CHGNet 0.3.0 (machine-learned potential) predicts that Ba3SrNi2P2O12 (P-4m2) has a shear modulus (Hill average) of 61.02 GPa, a Young's modulus (Hill average) of 161.9 GPa, an elastic constant C11 of 259.9 GPa, an elastic constant C12 of 78.95 GPa, an elastic constant C13 of 132.9 GPa and an elastic constant C33 of 189.3 GPa.
r²SCAN predicts that Fe5PtPdNi (Imma) has a net moment of 1.99 μB/atom.
HSE06 predicts that InB4PSb4 (I-4) has a volume of 18.8 Å³/atom.
rev-vdW-DF2 gives YAuSi (P6_3/mmc) (on the lattice of YCuSi) a density of states within about 0.2 eV of the Fermi level of 0.378 states/eV per atom.
PET-MAD-S 1.6 (machine-learned potential) predicts that In2SbAs (P-6m2) (at 2 GPa) has a volume of 24.9 Å³/atom.
BEEF-vdW gives chalcopyrite silver aluminum sulfide (+2% biaxial strain in the (100) plane, other dimensions held) an energy relative to the unstrained cell of 6.367 meV/atom and a mean in-plane stress, positive in tension of 2.307 GPa.
r²SCAN gives CoReS4 (Cmmm) (remark: doubtful) an energy of formation of -0.26 eV/atom.
MACE-MPA-0 (machine-learned potential) gives MgZnSc4Se8 (F-43m) (+0.5% biaxial strain in the (001) plane) a volume of 25.0 Å³/atom.